First-principles data

PBEsol predicts that trigonal InMoTaC (space group P-3m1) has an E<sub>f</sub> of -0.26 eV atom⁻¹. MS2 gives Ag2Zn2In2Se3S3 (space group P1) (remark: doubtful: it includes the strain energy of another functional's geometry) an E<sub>f</sub> of -0.48 eV atom⁻¹. HSE06 predicts that BaSrScSbO6 (space group Cm) has an E<sub>f</sub> of -2.77 eV atom⁻¹. r2SCAN predicts that orthorhombic W<sub>4</sub>TaAl (space group Cmmm) has an E<sub>f</sub> of 0.01 eV atom⁻¹. r2SCAN predicts that TiWNbC3 (space group P3m1) has an E<sub>f</sub> of -0.57 eV atom⁻¹. LDA gives rhombohedral In<sub>2</sub>Pt<sub>3</sub>Te<sub>2</sub> (space group R-3m) (remark: doubtful: it includes the strain energy of another functional's geometry) an E<sub>f</sub> of -0.20 eV atom⁻¹. PBEsol gives MgRhCuIn (space group Pmmm) an E<sub>f</sub> of -0.28 eV atom⁻¹. SCAN+rVV10 predicts that tetragonal NiMnSe<sub>2</sub> (space group P-4m2) (remark: doubtful: it relaxed to a cell whose proportions differ from the given one's by over 8%) has an E<sub>f</sub> of -0.47 eV atom⁻¹. LDA predicts that Cd4ZnSeTe4 (space group I-4m2) has an E<sub>f</sub> of -0.39 eV atom⁻¹. rSCAN gives LiTcF6 (space group Fm-3m) an E<sub>f</sub> of -2.45 eV atom⁻¹. vdW-DF2 gives monoclinic ordered SrSb<sub>2.5</sub>As<sub>0.5</sub> (space group Cm) an E<sub>f</sub> of -0.45 eV atom⁻¹. AM05 gives monoclinic MoVSb<sub>4</sub> (space group Cm) an E<sub>f</sub> of -0.06 eV atom⁻¹. SevenNet-l3i5 (machine-learned potential) gives hexagonal ZnLuLi (space group P-62m) an E<sub>f</sub> of -0.21 eV atom⁻¹. LAK predicts that trigonal ordered AgGaS<sub>1.5</sub>Te<sub>0.5</sub> (space group P3m1) (remark: doubtful: it includes the strain energy of another functional's geometry) has an E<sub>f</sub> of -0.10 eV atom⁻¹. rev-vdW-DF2 gives monoclinic LaHTeSe (space group Pm) an E<sub>f</sub> of -1.04 eV atom⁻¹. optB88-vdW gives trigonal Sn<sub>2</sub>TiSc<sub>3</sub>N<sub>2</sub> (space group P3m1) (remark: doubtful: it includes the strain energy of another functional's geometry) an E<sub>f</sub> of -1.46 eV atom⁻¹. r2SCAN gives hexagonal Al<sub>3</sub>RhZr<sub>3</sub>Ge<sub>2</sub> (space group P-62m) an E<sub>f</sub> of -0.81 eV atom⁻¹. r2SCAN+rVV10 predicts that tetragonal Sc<sub>2</sub>Ca<sub>3</sub>O<sub>7</sub> (space group I4/mmm) has an E<sub>f</sub> of -2.98 eV atom⁻¹. BLYP gives NaBaYWO6 (space group F-43m) (remark: doubtful: it includes the strain energy of another functional's geometry) an E<sub>f</sub> of -2.80 eV atom⁻¹. MS-B86bl predicts that rhombohedral RbNS<sub>3</sub> (space group R3m) (remark: doubtful: it includes the strain energy of another functional's geometry) has an E<sub>f</sub> of 0.07 eV atom⁻¹. r2SCAN gives hexagonal Ta<sub>2</sub>Pb<sub>4</sub>O<sub>9</sub> (space group P6<sub>3</sub>/m) an E<sub>f</sub> of -2.08 eV atom⁻¹. OFR2 predicts that SrMg2Zn2Ga2 (space group R-3m) (remark: doubtful: it includes the strain energy of another functional's geometry) has an E<sub>f</sub> of -0.30 eV atom⁻¹. PET-OMAD-S (machine-learned potential) predicts that YInSe3 (space group P21/m) has an E<sub>f</sub> of -1.16 eV atom⁻¹. LAK gives hexagonal NiBaS<sub>3</sub> (space group P6<sub>3</sub>/mmc) (remark: doubtful: it includes the strain energy of another functional's geometry) an E<sub>f</sub> of -1.12 eV atom⁻¹. r2SCAN+D3(BJ) gives tetragonal AlSr<sub>2</sub>O<sub>3</sub>H (space group I4mm) (remark: doubtful: it includes the strain energy of another functional's geometry) an E<sub>f</sub> of -2.72 eV atom⁻¹. PBEsol gives tetragonal PtS an E<sub>f</sub> of -0.46 eV atom⁻¹. In the lab, PtS (P42/mmc) shows a formation enthalpy of -81.6 kJ/mol (cooperite). HSE06 predicts that Pd7Ag (space group Fm-3m) has an E<sub>f</sub> of -0.02 eV atom⁻¹. r2SCAN gives Al5P4As (space group I-4m2) an E<sub>f</sub> of -0.72 eV atom⁻¹. r2SCAN predicts that monoclinic ordered Ta<sub>0.5</sub>Nb<sub>0.5</sub>As<sub>0.5</sub>P<sub>1.5</sub> (space group Cm) has an E<sub>f</sub> of -0.71 eV atom⁻¹. AM05 gives orthorhombic Pd<sub>5</sub>Hf (space group Cmmm) an E<sub>f</sub> of -0.64 eV atom⁻¹. WC gives monoclinic Ti<sub>2</sub>HfHg<sub>3</sub>N<sub>6</sub> (space group C2/m) (remark: doubtful: it includes the strain energy of another functional's geometry) an E<sub>f</sub> of -0.56 eV atom⁻¹. PBEsol predicts that orthorhombic TiW<sub>3</sub>C<sub>4</sub> (space group Cmmm) has an E<sub>f</sub> of -0.19 eV atom⁻¹.